DFT results

gallium nitride (P6_3mc), O interstitial at a perfect basal screw dislocation, Burgers vector 1/3⟨11-20⟩, line along ⟨11-20⟩, core structure: shuffle set, in the middle of a six-membered ring, one defect per 12.7 Å of line by DFT-r2SCAN -> distance from O to its nearest atom (in the bulk, charge 0) 1.46 Å, Löwdin charge of O (in the bulk, charge 0) -0.47 e, relaxation volume (in the bulk, charge 0) 10.5 Å³